adsorbed B₂H₆ on an isolated S-deficient MoS₂ monolayer, one out of every 16 upper-face S atoms being absent, coverage 0.72 per nm², intact by ωB97M-V//r²SCAN+rVV10 (remark: not checked against measurements) -> E_ads (negative for stable adsorption) -0.34 eV
ZnEt2 adsorbed on hydroxylated α-Al2O3(0001), with 15.3 bridging OH per nm², coverage 0.73 per nm², intact by RPA+rSE@PBEsol//r²SCAN+rVV10 (remark: not checked against measurements) -> E_ads (negative for stable adsorption) -0.83 eV
AlMe3 adsorbed on GaN(0001), with three Cl for every four top Ga atoms, coverage 0.95 per nm², intact by r²SCAN+rVV10 (remark: not checked against measurements; the slab has an unscreened polarization field; counts from the monomer, though the vapour can be largely dimers; at best metastable, as a reacted form is lower in r2SCAN+rVV10; a bond of the surface opens) -> E_ads (negative for stable adsorption) -0.94 eV
Hf(NMe2)4 adsorbed on diamond(100)-(2×1), with one H on each dimer atom, coverage 0.99 per nm², intact by rev-vdW-DF2//r²SCAN+rVV10 (remark: not checked against measurements) -> E_ads (negative for stable adsorption) -0.61 eV
ZnMe2 adsorbed on fluorinated bixbyite In2O3(111), with 10.1 F per nm², coverage 0.56 per nm², intact by RPBE-D3//r²SCAN+rVV10 (remark: not checked against measurements; its spin isn't that in which it was relaxed; the gap nearly closes, so it's sensitive to the cell and method; one of several forms of this termination; at best metastable, as a reacted form is lower in r2SCAN+rVV10) -> E_ads (negative for stable adsorption) -0.77 eV
N₂H₄ adsorbed on the Mo(110)(2×1)-O surface with O in threefold hollows at 1/2 ML, coverage 0.89 per nm², intact by RPBE (remark: not checked against measurements) -> E_ads (negative for stable adsorption) -0.64 eV
H₂ on a distorted clean cubic TaN(100) surface, coverage 0.65 per nm², intact by RPBE (remark: the same calculation in r2SCAN+rVV10 missed its lab check; the program warned about an electronic state; the thin slab distorts; the surface is metastable, as it has a lower form) -> E_ads (negative for stable adsorption) -0.01 eV
SiCl₄ adsorbed on 4H-SiC(0001) with monolayer OH termination of the top Si atoms, coverage 1.02 per nm², intact by RPA+rSE@PBEsol//r²SCAN+rVV10 (remark: not checked against measurements; an idealized termination) -> E_ads (negative for stable adsorption) -0.33 eV
Pt(MeCp)Me3 adsorbed on Si(100)-(2×1), with one H on each dimer atom, coverage 0.85 per nm², intact by rev-vdW-DF2//r²SCAN+rVV10 (remark: not checked against measurements) -> E_ads (negative for stable adsorption) -0.51 eV
Zr(NEtMe)4 adsorbed on bare monoclinic ZrO2(-111), coverage 0.75 per nm², intact by HSE06-D3//r²SCAN+rVV10 (remark: not checked against measurements) -> E_ads (negative for stable adsorption) -3.94 eV
atomic Cl adsorbed on Ni/Si-terminated NiSi(111) precovered with 1.9 acac per nm², 1.54 nm² cell, acac: acetylacetonate by RPBE//rev-vdW-DF2 (remark: the same calculation in rev-vdW-DF2 missed its lab check on clean surfaces) -> adsorption energy (negative values indicate binding) -3.37 eV
MoH2Cp2 adsorbed on Si-terminated Mo5Si3(110) by RPBE//rev-vdW-DF2 (remark: the same calculation in rev-vdW-DF2 missed its lab check) -> adsorption energy (negative values indicate binding) 0.10 eV, E_form (ref. Mo(s), CH₄(g), H₂(g)) 13.22 eV
ethylenediamine adsorbed on bare Cu(111), coverage 1.14 per nm², intact by rev-vdW-DF2 (remark: the same calculation in r2SCAN+rVV10 missed its lab check) -> E_ads (negative for stable adsorption) -1.19 eV
TMCS on bare W(110), coverage 0.88 per nm², intact by RPA@PBEsol//r²SCAN+rVV10 (remark: not checked against measurements; at best metastable, as a reacted form is lower in r2SCAN+rVV10) -> E_ads (negative for stable adsorption) -0.52 eV
adsorbed OH on a bare monoclinic HfO₂ (1̄11) surface, coverage 0.76 per nm², intact by RPBE-D3//r²SCAN+rVV10 (remark: not checked against measurements) -> E_ads (negative for stable adsorption) -1.67 eV
H₂O adsorbate on a clean In₀.₅Ga₀.₅As(110) substrate, coverage 0.69 per nm², intact by rev-vdW-DF2//r²SCAN+rVV10 (remark: the same calculation in r2SCAN+rVV10 missed its lab check; the alloy is an ordered stand-in) -> E_ads (negative for stable adsorption) -0.75 eV